With PBE+D3(BJ), we obtain for a 2D sheet of Al2SeS (two layers, parallel, Se over a hollow) a calculated VBM–CBM gap of 1.70 eV.

Calculations on Mg4SiGe (P4/mmm) (1 + 1 superlattice) with DFT-r2SCAN yield a formation energy per atom of -0.28 eV atom⁻¹.

With SCAN, we obtain for BaPbHfSnO6 (P4mm) (1 + 1 superlattice) an electron effective mass of 0.42 m_0.

Calculations on Ti4Si3Ge (Pmmm) with MS2 yield an electronic density of states near the Fermi level (within about 0.4 eV) of 0.557 states/eV per atom.